SrCaSn2Te2S2 (P2/m)
functional: optB86b-vdW
average volume per atom: 29.8 Å³ per atom

In3Se2SF3 (R32, No. 155)
functional: r2SCAN+SOC
E_form: -1.46 eV atom⁻¹

Cs2PdF6 (P-3m1, No. 164), P = 20 GPa
functional: HSE06
calculated smallest valence-to-conduction band gap at the same k-point: 4.411 eV

InBSb2 (P-4m2, No. 115)
functional: PBEsol
remark: doubtful
basal-plane ρe-ph at room temperature: 90.42 μΩ cm
e-ph resistivity at room temperature (I ∥ c): 96.11 μΩ cm
electron-phonon coupling constant λ: 0.172
electron mean free path at room temperature: 11.85 nm

HgZn4Te5 (I-4m2), at 6 GPa
functional: r²SCAN
average volume per atom: 27.0 Å³ per atom

TiZrSb (I4/mmm, No. 139)
functional: r²SCAN
length of lattice vector a: 4.084 angstrom
cell parameter along the c axis: 15.12 angstrom
crystal density: 6.869 g cm⁻³
⟨dNN⟩: 2.803 angstrom
mean Sb–neighbor distance (9 nearest neighbors): 2.944 angstrom

EuMn2P2 (P-3m1, No. 164)
functional: PBEsol
magnetic moment: 2.07 μB per atom

Mg2CdHgZn2Te6 (P2, No. 3)
functional: LDA
remark: doubtful: the cell isn't fully relaxed
average volume per atom: 28.0 Å³ per atom

Nb3FeRh2 (P4/mmm, No. 123)
functional: HSE03
magnetic moment: 0.42 μB per atom

HfNbP (P-62m, No. 189)
functional: PET-MAD-S 1.6 (machine-learned potential)
elastic constant C44: 105.0 GPa
Poisson's ratio (Voigt–Reuss–Hill average): 0.268
longitudinal wave speed cL in a polycrystal: 5.388 km s⁻¹
transverse sound velocity vt of the polycrystalline aggregate: 3.035 km s⁻¹
Debye temperature from elastic wave velocities: 393.2 K

CaZnAgGa (F-43m, No. 216)
functional: HSE06
remark: doubtful: it includes the strain energy of another functional's geometry
E_form: -0.18 eV atom⁻¹

MoVTe4 (P-6m2, No. 187)
functional: r2SCAN+rVV10
highest spin magnetic moment among all atomic sites: 1.252 μ_B